Tricarbonyl(trimethylenemethane)ruthenium adsorbed on a full inhibitor layer of butylphosphonic acid (bound by BuPO3H2 + OH* → PC4H10O3* + H2O; 0.7 per nm²) on methylated a-SiO₂ slab modeling SiOCH, bearing 2.8 Si-CH₃ groups and 1.4 OH groups per nm² (1.45 nm² of surface per supercell) was studied in transition-state theory on HSE06-D3(BJ)//r²SCAN+rVV10 (remark: not checked against measurements; one patch of a glass that a learned potential made; the slab may have a lower form; with estimated vibrations), where its Arrhenius Ea for molecular desorption at 250 °C equals 0.55 eV, its log10 of the rate coefficient for molecular desorption in s⁻¹ at 150 °C equals 11.0, its log10 of the rate coefficient for molecular desorption in s⁻¹ at 250 °C equals 12.2 and its log10 of the rate coefficient for molecular desorption in s⁻¹ at 350 °C equals 13.1.
HfCl4 adsorbed on β-Si3N4(0001) with 6.0 Si-H and 6.0 NH per nm² (1.50 nm² cell) was studied in transition-state theory on HSE06-D3(BJ)//r²SCAN+rVV10 (remark: not checked against measurements), where its Arrhenius Ea for molecular desorption at 250 °C equals 0.78 eV, its log10 of the rate coefficient for molecular desorption in s⁻¹ at 150 °C equals 7.0, its log10 of the rate coefficient for molecular desorption in s⁻¹ at 250 °C equals 8.8, its log10 of the rate coefficient for molecular desorption in s⁻¹ at 350 °C equals 10.0 and its log10 of the rate coefficient for molecular desorption in s⁻¹ at 450 °C equals 10.8.
Within transition-state theory on HSE06-D3(BJ)//r²SCAN+rVV10, HfCl4 adsorbed on a-HfO₂ with an OH site density of 6.7 sites/nm² (1.19 nm² of surface per supercell) (remark: not checked against measurements; one patch of a glass that a learned potential made) is found to have an Arrhenius Ea for molecular desorption at 250 °C of 2.91 eV, a log10 of the rate coefficient for molecular desorption in s⁻¹ at 150 °C of -17.2, a log10 of the rate coefficient for molecular desorption in s⁻¹ at 250 °C of -10.5, a log10 of the rate coefficient for molecular desorption in s⁻¹ at 350 °C of -6.0 and a log10 of the rate coefficient for molecular desorption in s⁻¹ at 450 °C of -2.8.
TaCl5 adsorbed on a full inhibitor layer of butanethiol (bound by BuSH → C4H9S* + ½ H2; 5.9 per nm²), less one molecule per cell, on clean Mo(110) (1.54 nm² of surface per supercell) was studied in transition-state theory on rev-vdW-DF2//r²SCAN+rVV10 (remark: not checked against measurements; its electronic state is in doubt; the adsorbed precursor is ionized, so this holds only at about one per cell; with estimated vibrations), where its Arrhenius Ea for molecular desorption at 400 °C equals 0.49 eV, its log10 of the rate coefficient for molecular desorption in s⁻¹ at 250 °C equals 12.0 and its log10 of the rate coefficient for molecular desorption in s⁻¹ at 400 °C equals 13.0.
Within transition-state theory on rev-vdW-DF2//r²SCAN+rVV10, trimethylaluminium adsorbed on a full inhibitor layer of bis(dimethylamino)dimethylsilane (bound by SiMe2(NMe2)2 → SiC6H17N2* + ½ H2; 1.9 per nm²) on clean Ru(0001) (1.57 nm² of surface per supercell) (remark: not checked against measurements; with estimated vibrations) is found to have an Arrhenius Ea for molecular desorption at 250 °C of 0.96 eV, a log10 of the rate coefficient for molecular desorption in s⁻¹ at 150 °C of 7.1, a log10 of the rate coefficient for molecular desorption in s⁻¹ at 250 °C of 9.3 and a log10 of the rate coefficient for molecular desorption in s⁻¹ at 350 °C of 10.7.
(cyclopentadienyl)tris(dimethylamido)hafnium adsorbed on bare Co(0001) (0.84 nm² cell) was studied in transition-state theory on r²SCAN+rVV10 (remark: crowded by its periodic images), where its Arrhenius Ea for molecular desorption at 250 °C equals 2.00 eV, its log10 of the desorption prefactor of the molecularly adsorbed species in s⁻¹ at 250 °C equals 22.6, its log10 of the rate coefficient for molecular desorption in s⁻¹ at 150 °C equals -1.2, its log10 of the rate coefficient for molecular desorption in s⁻¹ at 250 °C equals 3.3, its log10 of the rate coefficient for molecular desorption in s⁻¹ at 350 °C equals 6.4 and its log10 of the rate coefficient for molecular desorption in s⁻¹ at 450 °C equals 8.6.
Within transition-state theory on r²SCAN+rVV10, tricarbonyl(trimethylenemethane)ruthenium adsorbed on a full inhibitor layer of trimethoxy(propyl)silane (bound by Si(nPr)(OMe)3 → SiC5H13O2* + CH3O*; 1.7 per nm²), less one molecule per cell, on clean (100)-oriented TiN surface (1.78 nm² of surface per supercell) (remark: not checked against measurements; with estimated vibrations) is found to have an Arrhenius Ea for molecular desorption at 250 °C of 1.70 eV, a log10 of the desorption prefactor of the molecularly adsorbed species in s⁻¹ at 250 °C of 19.3, a log10 of the rate coefficient for molecular desorption in s⁻¹ at 150 °C of -0.9, a log10 of the rate coefficient for molecular desorption in s⁻¹ at 250 °C of 3.0 and a log10 of the rate coefficient for molecular desorption in s⁻¹ at 350 °C of 5.6.
Within transition-state theory on rev-vdW-DF2//r²SCAN+rVV10, MoCl5 adsorbed on a full inhibitor layer of butanethiol (bound by BuSH → C4H9* + S* + ½ H2; 2.7 per nm²), less one molecule per cell, on bare W(110) (1.48 nm² cell) (remark: not checked against measurements; with estimated vibrations) is found to have an Arrhenius Ea for molecular desorption at 400 °C of 5.12 eV, a log10 of the rate coefficient for molecular desorption in s⁻¹ at 250 °C of -30.7, a log10 of the rate coefficient for molecular desorption in s⁻¹ at 400 °C of -19.7 and a log10 of the rate coefficient for molecular desorption in s⁻¹ at 550 °C of -12.7.
Within transition-state theory on rev-vdW-DF2//r²SCAN+rVV10, HfCl4 adsorbed on a full inhibitor layer of aniline (bound by aniline → aniline*; 1.8 per nm²), less one molecule per cell, on clean Pt(111) (1.67 nm² of surface per supercell) (remark: not checked against measurements; with estimated vibrations) is found to have an Arrhenius Ea for molecular desorption at 250 °C of 2.16 eV, a log10 of the rate coefficient for molecular desorption in s⁻¹ at 150 °C of -8.6, a log10 of the rate coefficient for molecular desorption in s⁻¹ at 250 °C of -3.6 and a log10 of the rate coefficient for molecular desorption in s⁻¹ at 350 °C of -0.3.
Within transition-state theory on optB88-vdW//r²SCAN+rVV10, Mo(CO)6 adsorbed on a full inhibitor layer of butanoic acid (bound by nPrCOOH + OH* → C4H7O2* + H2O; 4.5 per nm²), less one molecule per cell, on a-Al₂O₃ with an OH site density of 7.2 sites/nm² (1.11 nm² of surface per supercell) (remark: not checked against measurements; one patch of a glass that a learned potential made; the reference layer relaxed to a lower form; the slab has a lower form; with estimated vibrations) is found to have an Arrhenius Ea for molecular desorption at 250 °C of 0.98 eV, a log10 of the rate coefficient for molecular desorption in s⁻¹ at 150 °C of 4.7, a log10 of the rate coefficient for molecular desorption in s⁻¹ at 250 °C of 6.9 and a log10 of the rate coefficient for molecular desorption in s⁻¹ at 350 °C of 8.4.
Within transition-state theory on rev-vdW-DF2//r²SCAN+rVV10, acetic acid adsorbed on amorphous WO₃ with 4.1 OH/nm² (model of the native oxide on W) (1.46 nm² of surface per supercell) (remark: not checked against measurements; one patch of a glass that a learned potential made) is found to have an Arrhenius Ea for molecular desorption at 250 °C of 0.94 eV, a log10 of the rate coefficient for molecular desorption in s⁻¹ at 150 °C of 6.4, a log10 of the rate coefficient for molecular desorption in s⁻¹ at 250 °C of 8.6, a log10 of the rate coefficient for molecular desorption in s⁻¹ at 350 °C of 10.0 and a log10 of the rate coefficient for molecular desorption in s⁻¹ at 450 °C of 11.1.
Hf(NO3)4 adsorbed on a full inhibitor layer of acetic acid (bound by AcOH → C2H3O2* + ½ H2; 6.7 per nm²) on bare Cu(111) (1.48 nm² cell) was studied in transition-state theory on r²SCAN+rVV10 (remark: not checked against measurements; the adsorbed precursor has a lower state, perhaps behind a barrier; with estimated vibrations), where its Arrhenius Ea for molecular desorption at 250 °C equals 0.52 eV, its log10 of the desorption prefactor of the molecularly adsorbed species in s⁻¹ at 250 °C equals 17.7, its log10 of the rate coefficient for molecular desorption in s⁻¹ at 150 °C equals 11.4 and its log10 of the rate coefficient for molecular desorption in s⁻¹ at 250 °C equals 12.6.